Simulation summary

Crystal & Symmetry & Theory & Result \\
\hline
Li$_{2}$TaO$_{3}$ (lithium tantalum oxide) & Ama2, #40 & r2SCAN meta-GGA & ρ 7.31 g/cm3; energy above the convex hull of competing phases 8 meV/atom; cohesive energy (E$_{coh}$) 5.93 eV atom⁻¹ \\
MgHf4B6 & P-6m2 & r2SCAN meta-GGA & formation enthalpy -0.85 eV atom⁻¹ \\
LaGeNbSe$_{5}$ & P1, #1 & r2SCAN+rVV10 & maximum local moment m$_{max}$ 0.32 μ_B; μ_0M_s 0.00 T; magnitude of the spin polarization at the Fermi level 0.00 %; magnetic energy difference ΔE = E$_{other}$ − E$_{FM}$ (lowest-energy other order) -11 meV per magnetic atom \\
V-Co-Zn compound VCo$_{3}$Zn$_{2}$ & P$\bar{3}$m1, #164 & r2SCAN meta-GGA & ρ 8.51 g/cm3; energy above the convex hull of competing phases 70 meV/atom; cohesive energy (E$_{coh}$) 3.69 eV atom⁻¹; electronic DOS g(E$_{F}$) 0.43 per eV per atom \\